DFT results

An O atom (bonded to 3 Ga at 1.86 to 1.90 Å) (the lower in coupling of 2 such) in amorphous Ga2O3 (defect-free, quenched sample 8) was studied in LAK on r2SCAN geometries (remark: such values missed their lab check; a learned potential made the glass), where its ¹⁷O quadrupolar coupling constant C_Q equals 4.92 MHz. Within RPBE//r2SCAN+rVV10, the etch step (*N)2(*NH)SiH + HCl(g) → (*N)2(*NH)SiCl + H2(g) (HCl replacing H) on β-Si3N4(0001) with 6.0 Si-H and 6.0 NH per nm² (1.50 nm² cell) (remark: not checked against measurements) is found to have an adsorption energy ΔE_ads of the unreacted species (more negative = more strongly bound) of -0.06 eV, a net energy change from isolated reactants to isolated products of -0.62 eV, a ΔE_rxn from isolated reactants to adsorbed products (before desorption) of -0.60 eV and an energy required to desorb the volatile reaction product of -0.03 eV. Within LAK on r2SCAN geometries, an O atom (bonded to 2 In, 1 Ga and 1 Zn; 3.32 Å from the defect) at interstitial H (charge +1; as a hydroxyl; nearest metals Zn at 2.4 Å, Zn at 2.4 Å, In at 2.5 Å, In at 2.6 Å and Ga at 2.7 Å) in a-In–Ga–Zn–O with cation ratio In:Ga:Zn = 2:1:2 (remark: such values missed their lab check; a learned potential made the glass) is found to have a ¹⁷O quadrupolar coupling constant C_Q of 3.63 MHz. A molybdenum interstitial defect in alpha-Al2O3 in No. 167 (charge +2, spin 1, about S6 symmetry, nucleus: Al with 6 O at 1.81 to 2.03 Å, 2.88 Å from the atom with the most spin, mean of 6 alike) was studied in HSE06, where its ²⁷Al nuclear quadrupole coupling constant (NQCC) equals -2.47 MHz, its quadrupole asymmetry parameter equals 0.83, its site spin magnetisation (Voronoi-cell integration) equals 0.004 electrons, its l = 0 projected spin population in the atom's PAW sphere equals 0.001 electrons and its d-projected spin magnetization within the atom's PAW sphere equals 0.001 electrons. Within r²SCAN, magnesium incorporated on the titanium sublattice in RuTi in No. 221 (remark: not checked against measurements; may not be converged with the cell's size) is found to have a heat of solution of magnesium (references: bulk Mg and bulk Ti) of 1.06 eV. Within HSE06 on r2SCAN geometries, an O atom (bonded to 3 In and 1 Zn; 3.00 Å from the defect) at two interstitial H from a split H2 (charge 0; as one H on metal and a hydroxyl; the metals nearest to either H are Zn at 1.7 Å, Zn at 2.0 Å, In at 2.5 Å, In at 2.6 Å and In at 2.6 Å) in amorphous In-Ga-Zn oxide (In:Ga:Zn = 5:1:3) (remark: such values missed their lab check; a learned potential made the glass) is found to have a ¹⁷O quadrupolar coupling constant C_Q of 2.45 MHz. the reaction Rh(CH2CHCHCH2)(Cp)* → Rh(CH2CHCCH2)(Cp)* + H* on Rh(111) precovered with 7.6 CO per nm² (surface cell area 1.57 nm²) was studied in r2SCAN+rVV10//rev-vdW-DF2 (remark: the same calculation in rev-vdW-DF2 missed its lab check on clean surfaces' barriers; an adsorbate's ring lies on the surface, and has nearly left its metal; the slab's lower magnetic state isn't used), where its reaction barrier measured from the adsorbed reactant equals 1.26 eV. Within PBEsol ΔSCF on r2SCAN+rVV10 geometries, a surface Hf atom (bonded to 5 O, and to O of the adsorbate; 1.5 Å below the adsorbate-free surface's top heavy atom) beside intact adsorbed HCHO on hydroxylated monoclinic HfO2(-111), with 2.3 terminal OH and 2.3 bridging OH per nm² (coverage 0.76 per nm²) (remark: its lab check passed, but had no case like this; its calibration, in a metal, may not carry over; a bond of the surface opens; less sure for a transition metal in a compound) is found to have a Hf 4f7/2 binding energy (referenced to the vacuum level of the adsorbate-free surface, calibrated to one measured line) of 20.86 eV. an extra Al atom on the surface of free-standing puckered monolayer SnSe was studied in rev-vdW-DF2, where its charge state with the lowest formation energy at midgap EF equals 1 e. an O vacancy in amorphous Sn-Zn oxide (Sn:Zn = 1:2) (mean over sites) was studied in HSE06 (relaxed in HSE06) + transition-state theory with r2SCAN prefactors (remark: a learned potential made the glass; not checked against measurements), where its log₁₀ Γv (Γv in s⁻¹), minimum-barrier vacancy hop, charge +2, T = 100 °C equals 6.0, its log₁₀ Γv (Γv in s⁻¹), minimum-barrier vacancy hop, charge +2, T = 250 °C equals 8.0 and its log₁₀ Γv (Γv in s⁻¹), minimum-barrier vacancy hop, charge +2, T = 400 °C equals 9.1. An ordered monolayer of the sulfonic acid C10H5F17O3S (R-SO3H → RSO3* + ½ H2, R = 1H,1H,2H,2H-perfluorodecyl) on clean TiN(100) surface was studied in optB88-vdW on rev-vdW-DF2 geometries (remark: this kind of calculation missed its lab check), where its grafting density giving the lowest per-molecule energy (of 2.8, 3.2 and 3.74) equals 3.74 molecules/nm². An N atom (bonded to 2 C and Mo, and to Mo of the surface; one of 3 alike) of intact adsorbed Mo(NMe2)4 on Mo(110) (clean surface) (0.89 nm⁻² coverage) was studied in PBEsol ΔSCF on r2SCAN+rVV10 geometries (remark: its lab check passed, but had no case like this; partly dissociated, with a bond stretched by over 18%), where its N 1s binding energy (referenced to the Fermi level, calibrated to one measured line) equals 398.67 eV. Within harmonic transition-state theory on RPBE//rev-vdW-DF2, the reaction AlH2(iPr-amd)* → AlH(iPr-amd)* + H* on Co(0001) (iPr-amd: N,N'-diisopropylacetamidinate) is found to have a log10 of the forward rate constant in s⁻¹ at 200 °C of 5.8, a log10 of the forward rate constant in s⁻¹ at 300 °C of 7.0, a log10 of the forward rate constant in s⁻¹ at 400 °C of 7.8, a log₁₀(k_−1/s⁻¹), reverse step, per site with θ = 1 for each reacting adsorbate, T = 300 °C of 13.1 and a log10 of the reaction probability per incident gas molecule at 300 °C of -12.1. Within r2SCAN on r2SCAN+rVV10 geometries, a surface Pd atom (bonded to 9 Pd, and to Cl of the adsorbate; level with the adsorbate-free surface's top heavy atom; one of 4 alike) beside reacted SiCl4 (split into Cl3Si (on Pd) and Cl (on Pd)) on bare Pd(111) (coverage 0.95 per nm²) (remark: other products may be lower) is found to have a ground-state partial charge on Pd from Bader analysis of 0.09 e, a Bader charge on Pd in the core-hole state, including the charge of the hole of 0.26 e and a range of initial-state Pd 3d5/2 core-level shifts among like atoms (max − min) of 0.15 eV. Within rev-vdW-DF2, an ordered monolayer of the thiol C8H18S (R-SH → RS* + ½ H2, R = octyl) on bare Re(0001) (3.81 molecules per nm², 1 per cell) (remark: this kind of calculation missed its lab check; such changes were mostly too negative) is found to have an overlayer-induced change in work function ΔW of -1.66 eV. An O atom (bonded to 2 Ga and 1 Zn; 2.78 Å from the defect) at an O vacancy holding two H (charge +2; as one H on metal and a hydroxyl; the missing O was bonded to 2 Ga and 1 Zn; nearest metals Zn at 1.7 Å, Ga at 1.8 Å, Ga at 3.1 Å, Ga at 3.3 Å and Ga at 3.3 Å) in amorphous ternary oxide containing gallium and zinc in a mole ratio of 2 to 1 was studied in r²SCAN (remark: not checked against measurements; a learned potential made the glass; includes a lasting rearrangement of the glass; without the cell's charged background, about 0.2 eV higher per unit of positive charge; with the core hole its sign may differ), where its initial-state O 1s core-level binding energy shift relative to the O average in the defect-free film equals -0.04 eV and its O 1s binding energy shift without final-state effects, relative to the same atom in the absence of the defect equals 0.17 eV.